Computed values

## yttrium titanium oxide (Y3TiO6) (space group #189)
SevenNet-l3i5 (machine-learned potential) results
energy of formation: -3.2 eV per atom

## GeGa4Te7 (space group #164)
LDA results
energy of formation: -0.2 eV per atom

## MnFe2CoNi12 intermetallic (space group #166)
PET-OMat-S (machine-learned potential) results
energy of formation: -0.1 eV per atom

## alpha-nickel(II) sulfide
r2SCAN+rVV10 results
energy of formation: -0.4 eV per atom
experiment: formation enthalpy -92.8 kJ/mol (NiAs type, 298 K)

## Mg2CdZnO4 (space group Pm)
AM05 results
energy of formation: -2.0 eV per atom

## Ga3B2Sb5 (space group #160)
PET-OMAD-S (machine-learned potential) results
energy of formation: 0.2 eV per atom

## palladium tin antimonide (Pd12Sn3Sb) (space group #25)
LAK results
remark: doubtful: it includes the strain energy of another functional's geometry
energy of formation: -0.3 eV per atom

## Mo3WSe8 (space group Imm2)
LDA results
remark: doubtful: it includes the strain energy of another functional's geometry
energy of formation: -0.7 eV per atom

## barium zirconium titanium oxide (Ba2ZrTiO6) (space group #225)
PBE results
remark: doubtful: it includes the strain energy of another functional's geometry
energy of formation: -3.2 eV per atom

## LiGaO2 (space group P3m1)
PBE results
energy of formation: -1.9 eV per atom

## thiospinel CuFeCr4S8
PBE results
remark: not the ground state
energy of formation: -0.6 eV per atom

## ordered In0.5Ga0.5Se (space group #160)
r2SCAN+D3(BJ) results
remark: doubtful: it includes the strain energy of another functional's geometry
energy of formation: -0.6 eV per atom

## vanadium niobium nitride (V2NbN3) (space group #187)
PET-MAD-S 1.6 (machine-learned potential) results
energy of formation: -1.3 eV per atom

## Pd2Au7Sn3 intermetallic (space group #156)
PBE results
remark: doubtful: it includes the strain energy of another functional's geometry
energy of formation: -0.1 eV per atom

## VW2Ge3Si3 (space group #8)
PET-OMAD-S (machine-learned potential) results
energy of formation: -0.3 eV per atom

## tetrataenite (NiFe)
SCAN results
remark: doubtful: it includes the strain energy of another functional's geometry
energy of formation: -0.1 eV per atom